Calculated properties

With HSE, we obtain for O interstitial in amorphous In-Zn-O (In:Zn = 1:3) (at a site where it rests at charge 0 as a peroxide ion, with O bonded to Zn at 1.95 Å, In at 2.21 Å, and O bonded to Zn at 1.95 Å, Zn at 2.06 Å, Fermi level at the conduction band minimum, against ½O2) (remark: a learned potential made the glass; not checked against measurements, and a related check on crystals missed; a single hole may be bound too weakly; one site in one model; includes a lasting rearrangement of the glass) an energy of formation for charge state -1 of 1.04 eV.

Calculations on C2H5 adsorbed on Si/Ti-terminated Ti5Si3(0001) with rev-vdW-DF2 (remark: this method missed its lab check; the program warned about an electronic state) yield a formation energy referenced to gas-phase CH₄ and H₂ of -0.22 eV.

With r²SCAN, we obtain for O_i defect in amorphous In-Ga-Zn oxide, cation ratio In:Ga:Zn = 1:4:1 (site average, E_F at the conduction-band edge, referenced to ½O₂) (remark: a learned potential made the glass; not checked against measurements, and a related check on crystals missed) an energy of formation for charge state 0 of 0.73 eV and an energy of formation for charge state -2 of -1.50 eV.

Calculations on SiH₂N(CH₃)₂* on TiSi₂(131) (C54 phase, Si/Ti termination, cell with a < b < c) with optB88-vdW//rev-vdW-DF2 (remark: the same calculation in rev-vdW-DF2 missed its lab check) yield an E_form using CH₄, NH₃, SiH₄ and H₂ gases as references of -0.61 eV.